First-principles data

The point defect F_O in a sheet of H2 O6 P2 Zr1 (1/18 substitution) was studied in r2SCAN (remark: doubtful), where its valence band maximum below the vacuum level equals 1.8 eV.

The (001) facet of phosphorus pentabromide (PBr5) in Pbcm (film thickness 8.4 Å) was studied in WC, where its valence band maximum below the vacuum level equals 5.7 eV.

The (001) surface of In2VO5 in Cmcm (15.4 Å film) was studied in HSE06, where its valence band maximum below the vacuum level equals 6.8 eV.

The neutral point defect V_Hf (site 2 of 2) in a sheet of Hf2 S4 Se2 Zr1 (36 atoms per supercell) was studied in HSE06 (remark: doubtful), where its valence band maximum below the vacuum level equals 6.8 eV.

The (100) facet of As1 Ba1 Cd1 F1 in P4/nmm (film thickness 13.1 Å) was studied in LDA, where its valence band maximum below the vacuum level equals 3.8 eV.

The (11-20) facet of Ba1 Sb2 Zn2 in P-3m1 (film thickness 6.8 Å) was studied in r2SCAN+D3(BJ)-ATM, where its valence band maximum below the vacuum level equals 3.6 eV.

The (001) facet of Cl4 K1 Tl1 in I4_1/a (film thickness 7.5 Å) was studied in HSE06, where its valence band maximum below the vacuum level equals 8.6 eV.

The (100) facet of ordered Ga0.5Al0.5N in Pca2_1 (film thickness 8.2 Å) was studied in HSE06@PBE, where its valence band maximum below the vacuum level equals 6.5 eV.